Computed values

We ran r2SCAN meta-GGA on protactinium (Pa) (I4/mmm, no. 139) and found that its formation energy is 0.00 eV/atom. When thallium vanadium sulfide (Tl3VS4) (P-43m, no. 215) (non-spin-polarized) is calculated with r2SCAN meta-GGA, the formation energy is -0.66 eV/atom. We ran r2SCAN meta-GGA on Ca2Pt2Zn intermetallic (Fdd2, no. 43) and found that its formation energy is -0.93 eV/atom. When LaCd4Bi4 (P-3m1) is calculated with r2SCAN meta-GGA, the formation energy is -0.24 eV/atom. When CaFeVO5 (P-1) is calculated with r2SCAN+U, the formation energy is -2.51 eV/atom. When Ga3SiCl6 (R3, no. 146) is calculated with r2SCAN+D4, the formation energy is -1.06 eV/atom. When cubic perovskite CsYbF3 is calculated with r2SCAN+rVV10, the formation energy is -3.64 eV/atom. When YFeCo2 (R-3m) is calculated with r2SCAN meta-GGA, the formation energy is -0.12 eV/atom. We ran r2SCAN meta-GGA on LiIrPtGa4 intermetallic (P4/mmm, no. 123) and found that its formation energy is -0.58 eV/atom. When CsGaHP3O10 (P2/c, no. 13) is calculated with r2SCAN meta-GGA, the formation energy is -2.27 eV/atom. We ran DFT (PBE) on the dysprosium iridium aluminum silicide Dy3IrAl3Si2 (P-62m, no. 189) and found that its formation energy is -0.86 eV/atom. We ran r2SCAN+rVV10 on TlBS3 (P2_1/c, no. 14) and found that its formation energy is -0.46 eV/atom. We ran r2SCAN+rVV10 on KLi(NO3)2 (R-3, no. 148) and found that its formation energy is -1.08 eV/atom. We ran r2SCAN meta-GGA on the hafnium nickel rhodium boride HfNi3Rh3B3 (P6_3mc, no. 186) and found that its formation energy is -0.49 eV/atom. When the lithium manganese arsenide Li7Mn5As6 (C222, no. 21) is calculated with DFT (PBE), the formation energy is -0.44 eV/atom. In the lab, FeTiO3 (ilmenite, R-3) shows a formation enthalpy of -1232 kJ/mol, or -2.5538 eV/atom (298 K). When ferrous titanate (FeTiO3) (P1, no. 1) is calculated with r2SCAN+U, the formation energy is -2.53 eV/atom. When CoSnAs2O6 (I-42d, no. 122) is calculated with r2SCAN+U, the formation energy is -1.50 eV/atom. Experiment gives KReO4 (I41/a) a formation enthalpy of -1104 kJ/mol (298 K). When KReO4 (Cmcm) is calculated with r2SCAN+rVV10, the formation energy is -2.01 eV/atom. When CaAgBi intermetallic (P6_3mc, no. 186) is calculated with r2SCAN+rVV10, the formation energy is -0.65 eV/atom. When NiMn2S3 (P63/mcm) is calculated with r2SCAN meta-GGA, the formation energy is -0.82 eV/atom. When KPbVO4 (P-3m1) (no spin) is calculated with r2SCAN+U, the formation energy is -2.10 eV/atom. Experiment gives Pb3V2O8 (P21/c) a formation enthalpy of -2374 kJ/mol, or -1.893 eV/atom (298 K). When gamma-lead orthovanadate is calculated with r2SCAN meta-GGA, the formation energy is -2.05 eV/atom. When the scandium platinum boride ScPtB2 (Pnma, no. 62) is calculated with r2SCAN meta-GGA, the formation energy is -0.75 eV/atom. When Na3Co2SiO6 (C2/m, no. 12) is calculated with r2SCAN meta-GGA, the formation energy is -1.86 eV/atom. When A15 Nb3Ge (Pm-3n) is calculated with r2SCAN meta-GGA, the formation energy is -0.33 eV/atom. When LiPt2In intermetallic (Fm-3m, no. 225) is calculated with r2SCAN meta-GGA, the formation energy is -0.62 eV/atom. When the sodium manganese sulfide Na6Mn5S8 (C2, no. 5) is calculated with r2SCAN meta-GGA, the formation energy is -1.20 eV/atom. When the manganese nickel silicide MnNiSi (F-43m, no. 216) is calculated with DFT (PBE), the formation energy is -0.23 eV/atom. We ran r2SCAN meta-GGA on the barium ruthenium oxide BaRu2O6 (P-31m, no. 162) and found that its formation energy is -1.61 eV/atom. When Li8Sm3Hg5 intermetallic (C2, no. 5) is calculated with r2SCAN meta-GGA, the formation energy is -0.32 eV/atom. We ran r2SCANh on SrCa2PN (Pnma, no. 62) and found that its formation energy is -1.16 eV/atom. When LiPSO6 (P1) is calculated with r2SCAN meta-GGA, the formation energy is -1.84 eV/atom.